Crystal	Case	Method	Remark	Result
gaseous CH2F2	name: difluoromethane	r2SCAN-D4//ωB97X-D3(BJ)	-	adiabatic IP 12.08 eV
gaseous Ta(allyl)Cl3	name: (allyl)trichlorotantalum	ωB97M-V//ωB97X-D3(BJ)	not checked against measurements	adiabatic IP 7.04 eV
gaseous SiH2I	name: iodosilyl radical	ωB97M-V//ωB97X-D3(BJ)	-	adiabatic IP 7.57 eV
gaseous InCl(OiPr)	name: chloro(isopropoxo)indium	B2GP-PLYP-D3(BJ)//ωB97X-D3(BJ)	not checked against measurements; the ion is at best metastable	adiabatic IP 7.46 eV
gaseous GeCl3I	name: trichloroiodogermane	B2GP-PLYP-D3(BJ)//ωB97X-D3(BJ)	not checked against measurements	adiabatic IP 9.85 eV; adiabatic EA 2.19 eV
gaseous Ti(NMe2)	name: (dimethylamido)titanium	B2GP-PLYP-D3(BJ)//ωB97X-D3(BJ)	not checked against measurements; a ground state's spin is unsure; an electronic state is unsure	adiabatic IP 5.89 eV
gaseous HfCl4(C2H4)	name: tetrachloro(ethylene)hafnium	B2GP-PLYP-D3(BJ)//ωB97X-D3(BJ)	not checked against measurements; DFT may falsely share the charge between the ion's pieces	AIE (cation is a loosely bound fragment complex) 9.81 eV
gaseous Co(C2Me2)(NO)	name: (2-butyne)(nitrosyl)cobalt	ωB97M-V//ωB97X-D3(BJ)	not checked against measurements; spin-contaminated; a ground state's spin is unsure	adiabatic IP 6.74 eV
gaseous Pt(O2CH)	name: (formato)platinum	r2SCAN-D4//ωB97X-D3(BJ)	not checked against measurements	adiabatic IP 8.49 eV; vertical first electron affinity 1.82 eV; adiabatic EA with rearrangement of the anion 2.34 eV; vertical detachment energy (VDE) of the structurally rearranged anion 2.82 eV
gaseous Zn(iPr)2	name: diisopropylzinc	CCSD(T)//ωB97X-D3(BJ)	not checked against measurements	adiabatic IP 7.72 eV
gaseous (CH3)2CNCHCHNC(CH3)3	-	ωB97M-V//ωB97X-D3(BJ)	not checked against measurements	adiabatic ionization potential with rearrangement of the cation 5.34 eV
gaseous SiHClBr	name: bromochlorosilyl radical	r2SCAN-D4//ωB97X-D3(BJ)	-	adiabatic IP 7.84 eV
gaseous OsCp	name: (cyclopentadienyl)osmium	PBE0-D3(BJ)//ωB97X-D3(BJ)	not checked against measurements; a structure keeps a stray imaginary mode	adiabatic IP 6.13 eV; vertical first electron affinity 0.69 eV
gaseous HO2	name: hydroperoxyl radical	r2SCAN-D4//ωB97X-D3(BJ)	-	adiabatic IP 11.08 eV
gaseous RuI2	name: ruthenium diiodide	B2GP-PLYP-D3(BJ)//ωB97X-D3(BJ)	not checked against measurements; a ground state's spin is unsure	adiabatic IP 8.59 eV
gaseous Ni(CO)2	name: dicarbonylnickel	ωB97M-V//ωB97X-D3(BJ)	unsure, as CCSD(T) disagrees; the double hybrid and the other functionals disagree	adiabatic IP 7.22 eV
gaseous NiH(acac)	name: (acetylacetonato)hydridonickel	ωB97M-V//ωB97X-D3(BJ)	not checked against measurements	adiabatic IP 8.37 eV; vertical first electron affinity 0.72 eV; adiabatic EA 1.25 eV; vertical detachment energy of the anion 1.48 eV
gaseous CH3Cl	name: chloromethane	r2SCAN-D4//ωB97X-D3(BJ)	-	adiabatic IP 10.96 eV
gaseous H3PO4	name: phosphoric acid	r2SCAN-D4//ωB97X-D3(BJ)	not checked against measurements	adiabatic IP 10.28 eV
gaseous CF3CFCH2OH	-	ωB97M-V//ωB97X-D3(BJ)	not checked against measurements	adiabatic ionization potential with rearrangement of the cation 8.22 eV
gaseous GeO	name: germanium monoxide	r2SCAN-D4//ωB97X-D3(BJ)	not checked against measurements	adiabatic IP 10.88 eV; vertical first electron affinity 0.31 eV; adiabatic EA 0.39 eV; vertical detachment energy of the anion 0.44 eV
gaseous La(tBu)Cl	name: (tert-butyl)chlorolanthanum	ωB97M-V//ωB97X-D3(BJ)	not checked against measurements	adiabatic ionization potential with rearrangement of the cation 4.99 eV
gaseous Si2H5	name: disilanyl radical	CCSD(T)//ωB97X-D3(BJ)	-	adiabatic IP 7.63 eV
gaseous SeO3	name: selenium trioxide	PBE0-D3(BJ)//ωB97X-D3(BJ)	not checked against measurements	adiabatic IP 12.37 eV; vertical first electron affinity 1.57 eV; vertical detachment energy of the anion 4.25 eV